(1 0 1) PtGaSn surface (space group #129); r²SCAN (remark: on (101), O next to Ga, H to Pt); barrier to splitting gaseous H2O in r2SCAN 0.19 eV; barrier to splitting adsorbed H2O in r2SCAN 0.67 eV; transition-state energy for splitting H2O in r2SCAN 0.195 eV; energy of H2O's fragments side by side in r2SCAN -0.28 eV
(1 0 0) MgZr3N surface (space group #221); r²SCAN (remark: on the Zr2N side of (100), with the saddle 0.40 eV below the gas); barrier to splitting gaseous H2O in r2SCAN 0.00 eV
(1 3 0) W3NiB3 surface (space group #63); r²SCAN (remark: on (130), with the saddle 0.18 eV below the gas); barrier to splitting gaseous H2O in r2SCAN 0.00 eV
(0 1 1) TiTaSi surface (space group #70); r²SCAN (remark: on (011), with the saddle 0.79 eV below the gas); barrier to splitting gaseous H2O in r2SCAN 0.00 eV